Formula & Case & Functional & Remark & Base-10 logarithm of the ratio of uptake rates on H-passivated Si versus SiO2 at 150 °C & Base-10 logarithm of the ratio of uptake rates on H-passivated Si versus SiO2 at 250 °C & Base-10 logarithm of the ratio of uptake rates on H-passivated Si versus SiO2 at 350 °C \\
\hline
(2×1)-reconstructed Si(100) with each dimer atom capped by a single H compared with amorphous SiO2 bearing 4.1 OH/nm² & initial uptake of tetrakis(ethylmethylamido)hafnium with no inhibitor, at 10 Pa precursor & transition-state theory on ωB97M-V//r2SCAN+rVV10 (no better than guessing on published processes) & r2SCAN+rVV10 missed its lab check on sticking probabilities; first steps on ideal surfaces, not a film's selectivity; one patch of a glass that a learned potential made; the slab has a lower form; this approach missed its lab check on selectivity; uptake on SiO2 may be too high & -6.3 & -6.4 & -6.5 \\